{"compound": "HfZrTi2Si8", "space_group": "C222, orthorhombic", "system": "neutral antisite Zr on the Si sublattice (next to 2 Hf, 5 Si, 2 Ti and 1 Zr), relative to the pure elements, supercell of 36 atoms", "method": "AM05", "remark": "doubtful: it includes the strain energy of another functional's geometry", "defect formation enthalpy ΔHf [eV]": 1.6}
{"compound": "Cd2ZnS3", "space_group": "Imm2, orthorhombic", "system": "neutral Cd monovacancy, relative to the pure elements, supercell of 30 atoms", "method": "DFT (PBE)", "remark": "doubtful", "defect formation enthalpy ΔHf [eV]": 4.0}
{"compound": "W3MoSSe7", "space_group": "P3m1, trigonal", "system": "neutral antisite S on the Se sublattice (site 7 of 7), relative to the pure elements, supercell of 36 atoms", "method": "DFT (PBE)", "remark": "doubtful: it includes the strain energy of another functional's geometry", "defect formation enthalpy ΔHf [eV]": -0.4}
{"compound": "ordered WS1.5Se0.5", "space_group": "Pmn21, orthorhombic", "system": "neutral W monovacancy (next to 3 S and 3 Se), relative to the pure elements, supercell of 24 atoms", "method": "PET-OMAD-S+D3(BJ) (machine-learned potential)", "defect formation enthalpy ΔHf [eV]": 5.4}
{"compound": "Zr3Si3N8", "space_group": "R3, rhombohedral", "system": "neutral N monovacancy (next to 1 Si), relative to the pure elements, supercell of 28 atoms", "method": "SevenNet-l3i5 (machine-learned potential)", "defect formation enthalpy ΔHf [eV]": 3.3}
{"compound": "NbPtSSe3", "space_group": "P3m1, trigonal", "system": "neutral Nb monovacancy, relative to the pure elements, supercell of 24 atoms", "method": "PBE+D3(BJ)", "defect formation enthalpy ΔHf [eV]": 3.6}
{"compound": "Ba2LaCu2TlO7", "space_group": "Pmm2, orthorhombic", "system": "neutral Cu monovacancy, relative to the pure elements, supercell of 26 atoms", "method": "DFT (r2SCAN)", "remark": "doubtful: it includes the strain energy of another functional's geometry", "defect formation enthalpy ΔHf [eV]": 1.9}
{"compound": "ZrTiN2O", "space_group": "Cc, monoclinic", "system": "neutral N monovacancy (site 2 of 2), relative to the pure elements, supercell of 30 atoms", "method": "DFT (PBE)", "defect formation enthalpy ΔHf [eV]": 2.7}